Calculated properties

Q: What does harmonic transition-state theory on optB88-vdW//rev-vdW-DF2 give for the reaction Ru(Me-amd)2(CO)2* → Ru(Me-amd)2(CO)* + CO* on Ru(0001) (Me-amd: N,N'-dimethylacetamidinate) (remark: the same calculation in rev-vdW-DF2 missed its lab check on barriers)?
A: The log10(k_1/s⁻¹), forward step, T = 200 °C is 8.3, the log10(k_1/s⁻¹), forward step, T = 300 °C is 9.0, the log10(k_1/s⁻¹), forward step, T = 400 °C is 9.5, the log10 of the reverse reaction rate per site in s⁻¹ at unit coverages and 300 °C is -2.0 and the log10 of the fraction of gas-phase collisions with the surface that lead to reaction at 300 °C is 0.0.

Q: What does harmonic transition-state theory on r2SCAN+rVV10//rev-vdW-DF2 give for CCCC(ads) → CCC(ads) + C(ads) on Mo(110) (remark: the same calculation in rev-vdW-DF2 missed its lab check on barriers)?
A: The log10(k_1/s⁻¹), forward step, T = 200 °C is -2.2, the log10(k_1/s⁻¹), forward step, T = 300 °C is 0.5, the log10(k_1/s⁻¹), forward step, T = 400 °C is 2.4 and the log10 of the reverse reaction rate per site in s⁻¹ at unit coverages and 300 °C is -0.3.